A neutral Pb atom on Si's site in hydrogen-passivated silicon (001) 2×1 surface at +3.0% strain parallel to the surface (2.51 nm² cell) was studied in RPBE//r2SCAN+rVV10 (remark: r2SCAN+rVV10 missed its lab check), where its E(layer 6) − E(layer 9) equals -0.01 eV.
A neutral Ga atom on Si's site in bromine-covered silicon (001) 2×1 surface (2.36 nm² cell) was studied in rev-vdW-DF2//r2SCAN+rVV10 (remark: r2SCAN+rVV10 missed its lab check), where its E(layer 6) − E(layer 9) equals -0.02 eV and its E_seg (layer 9 → layer 1), with that site's Br released as ½ Br2(g), negative if favorable equals 1.02 eV.
A neutral Pb atom on Ge's site in hydrogen-covered germanium (001) 2×1 surface (1.28 nm² cell) was studied in r2SCAN+rVV10 (remark: this method missed its lab check), where its E(layer 6) − E(layer 9) equals -0.01 eV.
Within rev-vdW-DF2//r2SCAN+rVV10, a neutral Al atom on Si's site in hydrogen-covered Si(001) (2×1 reconstruction, lateral strain −3.0%) (2.22 nm² cell) (remark: r2SCAN+rVV10 missed its lab check) is found to have a ΔE_seg, 9th-to-6th-layer, negative = favorable of 0 eV and a segregation energy from the ninth atomic layer to the top atomic layer, with that site's H gone to the gas as ½ H2 (negative if favourable) of -0.07 eV.